Calculated properties

- α-FeSi$_2$ contact to Si(111), with Cl segregated at the interface: r²SCAN interface energy 1.12 J m-2
- TiTc(100) on a HfSiO$_4$(110) substrate: r2SCAN+rVV10 with HSE06 band edges (remark: this method failed a lab check: a barrier's change between two metals on one substrate) Schottky barrier height for electrons 2.15 eV, Schottky barrier height for holes 5.14 eV
- SiC(110) [F$\bar{4}$3m] with a ScAlO$_3$(001) overlayer: r2SCAN+rVV10 ideal work of separation (W$_{sep}$) 4.07 J m-2, shortest film–substrate distance 1.65 angstrom, interfacial dipole -0.32 eV
- ZrAs on AlN(0001): r2SCAN with HSE06 band edges (remark: this method failed its lab check) Schottky barrier height for electrons 2.28 eV, Schottky barrier height for holes 3.32 eV
- InSb(110) with an Ag$_2$F(01$\bar{1}$1) overlayer: r2SCAN+rVV10 shortest film–substrate distance 2.12 angstrom, interfacial dipole 0.56 eV
- YbSi$_2$(10$\bar{1}$1) on an AlInP$_2$(100) [zincblende (110)] substrate: r2SCAN+rVV10 with HSE06 band edges (remark: this method failed a lab check: a barrier's change between two metals on one substrate) Schottky barrier height for electrons 1.31 eV, Schottky barrier height for holes 0.88 eV
- CuInTe$_2$(001) grown on ZnSnSb$_2$(100), lattice match 2: r2SCAN+rVV10 (remark: not checked against measurements) band offset VBM(CuInTe$_2$) − VBM(ZnSnSb$_2$) 0.09 eV, band offset CBM(CuInTe$_2$) − CBM(ZnSnSb$_2$) 0.32 eV
- Co(0001) on CaWO$_4$(001): r2SCAN+rVV10 (remark: this method failed a lab check: a work of adhesion's change between two substrates) separation work 0.86 J m-2, work of adhesion W$_{ad}$ (at most 2γ_metal) 0.86 J m-2, contact angle 132 deg
- vertical SiH/WSi$_2$N$_4$ heterostructure of monolayers: r2SCAN+rVV10 with HSE06 band edges (remark: this method failed a lab check: barrier for holes) band offset VBM(WSi$_2$N$_4$) − VBM(SiH) -0.099 eV
- AlInN$_2$(010) [wurtzite (10-10)] with an IrSi(101) overlayer: r2SCAN+rVV10 shortest film–substrate distance 1.81 angstrom, interfacial dipole 1.47 eV
- CuAl$_2$(211) on a B$_6$As(10$\bar{1}$1) substrate: r2SCAN+rVV10 with HSE06 band edges (remark: this method failed a lab check: a barrier's change between two metals on one substrate) Schottky barrier height for electrons 1.29 eV, Schottky barrier height for holes 2.10 eV
- NdPt$_2$(100) with an Y$_3$Ge$_5$(011) overlayer: r2SCAN+rVV10 ideal work of separation (W$_{sep}$) 3.03 J m-2, shortest film–substrate distance 2.58 angstrom, contact potential difference Φ(Y$_3$Ge$_5$) − Φ(NdPt$_2$) 1.53 eV